Compound & Symmetry & System & Theory & Remark & Result \\
\hline
epsilon-InSe & P-6m2, No. 187 & electrons as charge carriers & r²SCAN with spin–orbit coupling & - & Seebeck coefficient (1e+18 cm⁻³ doping, 300 K) -228 uV/K; Seebeck coefficient (1e+19 cm⁻³ doping, 300 K) -79 uV/K; Seebeck coefficient (1e+20 cm⁻³ doping, 300 K) -20 uV/K \\
SrHfO3 & P4/mbm & holes & r²SCAN with spin–orbit coupling & - & Seebeck coefficient (1e+18 cm⁻³ doping, 300 K) 662 uV/K; Seebeck coefficient (1e+19 cm⁻³ doping, 300 K) 465 uV/K; Seebeck coefficient (1e+20 cm⁻³ doping, 300 K) 273 uV/K; Seebeck coefficient (1e+21 cm⁻³ doping, 300 K) 120 uV/K \\
Ga2TeS4 & I4/m, No. 87 & mobile holes (h⁺) & HSE06 with spin–orbit coupling & - & Seebeck coefficient (1e+18 cm⁻³ doping, 300 K) 551 uV/K; Seebeck coefficient (1e+19 cm⁻³ doping, 300 K) 354 uV/K; Seebeck coefficient (1e+20 cm⁻³ doping, 300 K) 170 uV/K; Seebeck coefficient (1e+21 cm⁻³ doping, 300 K) 60 uV/K \\
SrCa2Te3 & P-3m1 & electrons & r²SCAN with spin–orbit coupling & - & Seebeck coefficient (1e+18 cm⁻³ doping, 300 K) -485 uV/K; Seebeck coefficient (1e+19 cm⁻³ doping, 300 K) -290 uV/K; Seebeck coefficient (1e+20 cm⁻³ doping, 300 K) -117 uV/K; Seebeck coefficient (1e+21 cm⁻³ doping, 300 K) -30 uV/K \\
cubic PtBaAs & - & electrons as charge carriers & r²SCAN with spin–orbit coupling & The undoped crystal's own electrons and holes change the coefficient by 10 μV/K or more up to 10²¹ per cm³ at 300 K, up to 10²¹ at 600 K and up to 10²¹ at 900 K, and the second set's often at heavier doping and lower temperature too. Those values, of which some even have their sign reversed, hang on the overlap, and on giving electrons and holes the same relaxation time. r2SCAN can close a real gap. HSE06 gives these bands no gap & Seebeck coefficient (1e+18 cm⁻³ doping, 300 K) 22 uV/K; Seebeck coefficient (1e+19 cm⁻³ doping, 300 K) 21 uV/K; Seebeck coefficient (1e+20 cm⁻³ doping, 300 K) 18 uV/K; Seebeck coefficient (1e+21 cm⁻³ doping, 300 K) -28 uV/K \\
Ag3AsSe4 & I-42m & electrons & HSE06 with spin–orbit coupling & - & Seebeck coefficient (1e+18 cm⁻³ doping, 300 K) -199 uV/K; Seebeck coefficient (1e+19 cm⁻³ doping, 300 K) -65 uV/K; Seebeck coefficient (1e+20 cm⁻³ doping, 300 K) -52 uV/K \\
alpha-HfNBr & - & mobile holes (h⁺) & r²SCAN with spin–orbit coupling & - & Seebeck coefficient (1e+18 cm⁻³ doping, 300 K) 511 uV/K; Seebeck coefficient (1e+19 cm⁻³ doping, 300 K) 313 uV/K; Seebeck coefficient (1e+20 cm⁻³ doping, 300 K) 121 uV/K; Seebeck coefficient (1e+21 cm⁻³ doping, 300 K) 16 uV/K \\
NbOI3 & C2, No. 5 & electrons as charge carriers & r²SCAN with spin–orbit coupling & The undoped crystal's own electrons and holes change the coefficient by 10 μV/K or more up to 10¹⁸ per cm³ at 600 K and up to 10¹⁹ at 900 K, and the second set's often at heavier doping and lower temperature too. Those values, of which some even have their sign reversed, hang on the gap, and on giving electrons and holes the same relaxation time. r2SCAN usually makes a gap too narrow. HSE06 gives these bands a gap of 1.42 eV & Seebeck coefficient (1e+18 cm⁻³ doping, 300 K) -707 uV/K; Seebeck coefficient (1e+19 cm⁻³ doping, 300 K) -508 uV/K; Seebeck coefficient (1e+20 cm⁻³ doping, 300 K) -309 uV/K; Seebeck coefficient (1e+21 cm⁻³ doping, 300 K) -106 uV/K \\